Relaxed structures from a DFT study of NH3 adsorbed on Ru(10-15) precovered with 1.2 chd per nm²

They can include metastable forms and reference structures, such as a clean host or a free molecule. Learned potentials proposed many of the starting structures, and made any amorphous part.

A slab (C12H19NRu100), relaxed in rev-vdW-DF2 with the first 50 atoms held:
132
Lattice="14.2115 0 0 -6.4626 11.9131 0 0 0 25" pbc="T T F"
Ru 7.378 0.919 6
Ru 6.086 3.301 6
Ru 4.793 5.684 6
Ru 3.501 8.067 6
Ru 2.208 10.449 6
Ru 0.273 0.148 6.134
Ru -1.02 2.53 6.134
Ru -2.312 4.913 6.134
Ru -3.605 7.296 6.134
Ru -4.897 9.678 6.134
Ru 4.793 1.058 6.803
Ru 3.501 3.441 6.803
Ru 2.208 5.824 6.803
Ru 0.916 8.206 6.803
Ru -0.377 10.589 6.803
Ru 11.899 0.287 6.937
Ru 10.607 2.67 6.937
Ru 9.314 5.053 6.937
Ru 8.022 7.435 6.937
Ru 6.729 9.818 6.937
Ru 2.208 1.198 7.607
Ru 0.916 3.581 7.607
Ru -0.377 5.963 7.607
Ru -1.669 8.346 7.607
Ru -2.962 10.729 7.607
Ru 9.314 0.427 7.741
Ru 8.022 2.81 7.741
Ru 6.729 5.192 7.741
Ru 5.437 7.575 7.741
Ru 4.144 9.957 7.741
Ru -0.377 1.338 8.411
Ru -1.669 3.72 8.411
Ru -2.962 6.103 8.411
Ru -4.254 8.485 8.411
Ru -5.547 10.868 8.411
Ru 6.729 0.567 8.544
Ru 5.437 2.949 8.544
Ru 4.144 5.332 8.544
Ru 2.852 7.714 8.544
Ru 1.559 10.097 8.544
Ru 11.25 1.477 9.214
Ru 9.957 3.86 9.214
Ru 8.665 6.242 9.214
Ru 7.372 8.625 9.214
Ru 6.08 11.008 9.214
Ru 4.144 0.706 9.348
Ru 2.852 3.089 9.348
Ru 1.559 5.471 9.348
Ru 0.267 7.854 9.348
Ru -1.026 10.237 9.348
Ru 8.671 1.623 10.008
Ru 7.376 4.004 10.008
Ru 6.088 6.388 10.004
Ru 4.794 8.77 10.016
Ru 3.501 11.145 10.016
Ru 1.574 0.852 10.118
Ru 0.277 3.233 10.126
Ru -1.018 5.618 10.129
Ru -2.304 7.995 10.128
Ru -3.602 10.381 10.112
Ru 6.082 1.759 10.796
Ru 4.791 4.141 10.795
Ru 3.494 6.525 10.796
Ru 2.199 8.903 10.792
Ru 0.911 11.286 10.793
Ru 13.171 0.979 10.944
Ru 11.881 3.368 10.924
Ru 8.005 10.511 10.946
Ru 10.585 5.747 10.959
Ru 9.301 8.127 10.953
Ru 3.478 1.886 11.649
Ru -0.39 9.034 11.648
Ru -1.694 11.419 11.649
Ru 10.573 1.122 11.716
Ru 9.289 3.498 11.711
Ru 2.183 4.266 11.654
Ru 8.002 5.88 11.708
Ru 0.887 6.656 11.656
Ru 6.706 8.265 11.717
Ru 5.412 10.644 11.729
Ru 0.904 2.004 12.324
Ru -0.398 4.394 12.331
Ru -1.711 6.804 12.333
Ru -2.961 9.181 12.314
Ru -4.277 11.568 12.319
Ru 7.969 1.238 12.472
Ru 6.677 3.619 12.473
Ru 5.383 6.008 12.472
Ru 4.07 8.389 12.481
Ru 2.787 10.756 12.482
Ru 12.572 2.167 13.115
Ru 8.738 9.397 13.141
Ru 7.43 11.727 13.089
Ru 5.486 1.433 13.236
Ru 4.191 3.818 13.233
Ru 11.313 4.551 13.156
Ru 2.922 6.178 13.234
Ru 9.985 6.999 13.169
Ru 0.308 10.997 13.232
Ru 1.605 8.578 13.296
H 7.148 6.658 14.374
H -0.123 4.707 14.522
H -0.438 8.385 15.014
H 10.897 1.39 15.12
C 11.623 2.207 15.09
C 11.124 3.567 15.166
C -2.196 4.677 15.249
C 9.151 6.745 15.201
N 0.53 8.072 15.156
C -4.655 9.213 15.202
C 8.149 9.457 15.229
C 13.02 1.96 15.251
C 7.648 6.94 15.324
H 0.518 7.058 15.299
C -4.164 7.845 15.265
H 10.055 3.698 15.366
H 6.193 8.551 15.359
H -3.944 10.024 15.385
H 13.306 0.931 15.519
C -0.704 4.455 15.451
H 7.845 10.474 15.521
H 9.52 5.78 15.555
H -3.128 7.694 15.587
H 0.737 2.848 15.671
H -2.593 5.601 15.674
C 7.22 8.364 15.714
C -0.329 3.031 15.882
H 0.908 8.524 15.994
H 7.262 6.223 16.07
H -0.327 5.172 16.206
H 7.192 8.44 16.82
H -0.455 2.953 16.982

A slab (C12H19NRu100), relaxed in rev-vdW-DF2 with the first 50 atoms held:
132
Lattice="14.2115 0 0 -6.4626 11.9131 0 0 0 25" pbc="T T F"
Ru 7.378 0.919 6
Ru 6.086 3.301 6
Ru 4.793 5.684 6
Ru 3.501 8.067 6
Ru 2.208 10.449 6
Ru 0.273 0.148 6.134
Ru -1.02 2.53 6.134
Ru -2.312 4.913 6.134
Ru -3.605 7.296 6.134
Ru -4.897 9.678 6.134
Ru 4.793 1.058 6.803
Ru 3.501 3.441 6.803
Ru 2.208 5.824 6.803
Ru 0.916 8.206 6.803
Ru -0.377 10.589 6.803
Ru 11.899 0.287 6.937
Ru 10.607 2.67 6.937
Ru 9.314 5.053 6.937
Ru 8.022 7.435 6.937
Ru 6.729 9.818 6.937
Ru 2.208 1.198 7.607
Ru 0.916 3.581 7.607
Ru -0.377 5.963 7.607
Ru -1.669 8.346 7.607
Ru -2.962 10.729 7.607
Ru 9.314 0.427 7.741
Ru 8.022 2.81 7.741
Ru 6.729 5.192 7.741
Ru 5.437 7.575 7.741
Ru 4.144 9.957 7.741
Ru -0.377 1.338 8.411
Ru -1.669 3.72 8.411
Ru -2.962 6.103 8.411
Ru -4.254 8.485 8.411
Ru -5.547 10.868 8.411
Ru 6.729 0.567 8.544
Ru 5.437 2.949 8.544
Ru 4.144 5.332 8.544
Ru 2.852 7.714 8.544
Ru 1.559 10.097 8.544
Ru 11.25 1.477 9.214
Ru 9.957 3.86 9.214
Ru 8.665 6.242 9.214
Ru 7.372 8.625 9.214
Ru 6.08 11.008 9.214
Ru 4.144 0.706 9.348
Ru 2.852 3.089 9.348
Ru 1.559 5.471 9.348
Ru 0.267 7.854 9.348
Ru -1.026 10.237 9.348
Ru 8.672 1.622 10.008
Ru 7.374 4.002 10.011
Ru 6.084 6.387 10.01
Ru 4.797 8.773 10.009
Ru 3.503 11.148 10.01
Ru 1.575 0.852 10.12
Ru 0.279 3.235 10.128
Ru -1.02 5.62 10.129
Ru -2.305 7.993 10.126
Ru -3.601 10.382 10.113
Ru 6.078 1.762 10.791
Ru 4.797 4.144 10.783
Ru 3.496 6.517 10.792
Ru 2.202 8.908 10.795
Ru 0.912 11.287 10.795
Ru 13.173 0.981 10.943
Ru 11.879 3.367 10.925
Ru 9.301 8.126 10.95
Ru 8.007 10.511 10.944
Ru 10.583 5.746 10.96
Ru 3.48 1.889 11.645
Ru 2.191 4.27 11.648
Ru -0.398 9.036 11.647
Ru -1.694 11.421 11.648
Ru 10.573 1.119 11.718
Ru 9.283 3.497 11.717
Ru 7.999 5.879 11.71
Ru 0.886 6.645 11.654
Ru 6.697 8.261 11.721
Ru 5.414 10.648 11.729
Ru 0.908 2.005 12.324
Ru -0.399 4.392 12.333
Ru -1.708 6.81 12.334
Ru -2.962 9.183 12.311
Ru -4.28 11.567 12.322
Ru 7.967 1.238 12.474
Ru 6.681 3.614 12.472
Ru 5.38 6.009 12.473
Ru 4.09 8.39 12.473
Ru 2.799 10.769 12.476
Ru 12.575 2.169 13.118
Ru 8.73 9.391 13.137
Ru 7.43 11.727 13.086
Ru 5.496 1.409 13.227
Ru 11.314 4.557 13.152
Ru 2.889 6.227 13.227
Ru 9.988 7.003 13.167
Ru 1.604 8.576 13.233
Ru 0.317 10.965 13.236
Ru 4.159 3.8 13.282
H -0.071 4.748 14.386
H 7.195 6.573 14.431
C 11.674 2.283 15.122
H 10.946 1.47 15.195
C 13.075 2.031 15.245
C 11.186 3.647 15.189
C -2.123 4.752 15.206
C 9.203 6.778 15.216
C -4.688 9.26 15.2
C 8.109 9.454 15.214
C -0.627 4.527 15.347
C -4.15 7.91 15.256
H 6.184 8.481 15.308
H 10.128 3.79 15.435
N 4.554 4.009 15.432
C 7.695 6.919 15.358
H -4.005 10.092 15.388
H 13.363 1.009 15.532
H -3.101 7.799 15.548
H 7.764 10.462 15.496
H 0.808 2.916 15.567
H -2.491 5.695 15.617
H 9.612 5.835 15.583
H 5.448 3.561 15.657
H 4.616 5.002 15.678
C 7.206 8.338 15.698
C -0.248 3.116 15.813
H 3.82 3.575 16.001
H -0.201 5.284 16.03
H 7.359 6.221 16.149
H 7.141 8.441 16.8
H -0.336 3.078 16.919

A slab (C12H19NRu100), relaxed in rev-vdW-DF2 with the first 50 atoms held:
132
Lattice="14.2115 0 0 -6.4626 11.9131 0 0 0 25" pbc="T T F"
Ru 7.378 0.919 6
Ru 6.086 3.301 6
Ru 4.793 5.684 6
Ru 3.501 8.067 6
Ru 2.208 10.449 6
Ru 0.273 0.148 6.134
Ru -1.02 2.53 6.134
Ru -2.312 4.913 6.134
Ru -3.605 7.296 6.134
Ru -4.897 9.678 6.134
Ru 4.793 1.058 6.803
Ru 3.501 3.441 6.803
Ru 2.208 5.824 6.803
Ru 0.916 8.206 6.803
Ru -0.377 10.589 6.803
Ru 11.899 0.287 6.937
Ru 10.607 2.67 6.937
Ru 9.314 5.053 6.937
Ru 8.022 7.435 6.937
Ru 6.729 9.818 6.937
Ru 2.208 1.198 7.607
Ru 0.916 3.581 7.607
Ru -0.377 5.963 7.607
Ru -1.669 8.346 7.607
Ru -2.962 10.729 7.607
Ru 9.314 0.427 7.741
Ru 8.022 2.81 7.741
Ru 6.729 5.192 7.741
Ru 5.437 7.575 7.741
Ru 4.144 9.957 7.741
Ru -0.377 1.338 8.411
Ru -1.669 3.72 8.411
Ru -2.962 6.103 8.411
Ru -4.254 8.485 8.411
Ru -5.547 10.868 8.411
Ru 6.729 0.567 8.544
Ru 5.437 2.949 8.544
Ru 4.144 5.332 8.544
Ru 2.852 7.714 8.544
Ru 1.559 10.097 8.544
Ru 11.25 1.477 9.214
Ru 9.957 3.86 9.214
Ru 8.665 6.242 9.214
Ru 7.372 8.625 9.214
Ru 6.08 11.008 9.214
Ru 4.144 0.706 9.348
Ru 2.852 3.089 9.348
Ru 1.559 5.471 9.348
Ru 0.267 7.854 9.348
Ru -1.026 10.237 9.348
Ru 8.67 1.621 10.005
Ru 7.377 4.002 10.01
Ru 6.086 6.387 10.017
Ru 4.795 8.767 10.009
Ru 3.501 11.152 10.009
Ru 1.572 0.851 10.127
Ru 0.273 3.238 10.129
Ru -1.012 5.611 10.129
Ru -2.308 7.999 10.11
Ru -3.597 10.383 10.12
Ru 6.079 1.761 10.79
Ru 4.796 4.144 10.785
Ru 3.496 6.517 10.79
Ru 2.202 8.908 10.795
Ru 0.914 11.287 10.796
Ru 13.173 0.986 10.925
Ru 10.593 5.744 10.949
Ru 9.299 8.128 10.944
Ru 8.001 10.512 10.943
Ru 11.877 3.364 10.962
Ru 3.482 1.89 11.648
Ru 0.895 6.65 11.645
Ru -0.398 9.036 11.649
Ru -1.695 11.417 11.648
Ru 10.582 1.115 11.712
Ru 9.289 3.496 11.713
Ru 2.184 4.265 11.651
Ru 7.991 5.88 11.719
Ru 6.703 8.26 11.733
Ru 5.402 10.651 11.718
Ru 0.902 2.013 12.33
Ru -0.418 4.427 12.338
Ru -1.669 6.801 12.31
Ru -2.985 9.187 12.318
Ru -4.271 11.532 12.327
Ru 7.969 1.237 12.472
Ru 6.677 3.618 12.475
Ru 5.379 6.011 12.474
Ru 4.091 8.386 12.474
Ru 2.798 10.768 12.476
Ru 10.028 7.014 13.136
Ru 8.72 9.341 13.086
Ru 7.403 11.702 13.118
Ru 5.495 1.407 13.225
Ru 12.61 2.175 13.152
Ru 11.276 4.623 13.167
Ru 2.881 6.217 13.226
Ru 1.61 8.58 13.236
Ru 0.316 10.964 13.235
Ru 4.165 3.802 13.285
H 1.204 2.371 14.426
H 8.471 4.234 14.427
C 6.481 11.812 15.115
C 12.454 1.262 15.185
C -0.854 2.367 15.218
C 10.482 4.408 15.216
C -3.379 6.886 15.194
C 9.419 7.098 15.213
H 5.752 10.999 15.176
C -2.858 5.529 15.255
H 7.487 6.152 15.317
C 7.881 11.559 15.251
H 11.394 1.403 15.419
C 0.641 2.141 15.378
N 4.526 3.991 15.444
C 8.975 4.568 15.357
H -2.686 7.71 15.38
H -1.811 5.406 15.547
H 9.09 8.11 15.497
H 8.167 10.536 15.534
H 2.075 0.527 15.609
H -1.228 3.308 15.626
H 10.877 3.458 15.58
H 5.405 3.523 15.69
H 4.604 4.982 15.694
C 8.508 5.992 15.705
C 1.014 0.727 15.838
H 3.771 3.573 15.997
H 1.048 2.892 16.081
H 8.629 3.867 16.139
H 8.451 6.094 16.807
H 0.909 0.679 16.942
